When L12 CrPt3 in Pm-3m is calculated with PET-OMat-S (machine-learned potential) (remark: without LO-TO splitting), the maximum zone-center phonon frequency (no LO-TO splitting) is 198 cm-1.
When cubic Cr<sub>3</sub>Si (trichromium silicide) in #223 (-3.6% (001) biaxial strain) is calculated with DFT-PBEsol (remark: without LO-TO splitting), the maximum zone-center phonon frequency (no LO-TO splitting) is 492 cm-1.
When tetragonal ZrIr<sub>2</sub>Ga in #123 is calculated with MACE-MPA-0 (machine-learned potential), the second-order elastic constant C<sub>44</sub> is 71.19 GPa, the Poisson's ratio (Voigt–Reuss–Hill average) is 0.334, the longitudinal sound velocity v<sub>l</sub> (polycrystalline) is 4.611 km s⁻¹, the transverse wave speed c<sub>T</sub> in a polycrystalline solid is 2.302 km s⁻¹ and the θ<sub>D</sub> from elastic constants is 305.6 K.
We ran WC on cubic Hf<sub>2</sub>PdIr in #225 (using the Hf<sub>2</sub>MnIr cell parameters) and found that its electronic DOS in a window of about ±0.2 eV centered on the Fermi energy is 0.720 states/eV per atom.